Simulation summary

Within PBEsol, with the gap widened to HSE06's, Al2BeN4Si (space group I-42m, tetragonal) is found to have an ε_∞ (scissor-corrected to the HSE06 gap) of 4.1 and a total (electronic + ionic) dielectric constant with the gap shifted to that of HSE06 of 8.4. Within r²SCAN, the (110) surface of Ta4NiAl (space group P4/mcc) (no spin) is found to have a surface formation energy of 3.0 J/m².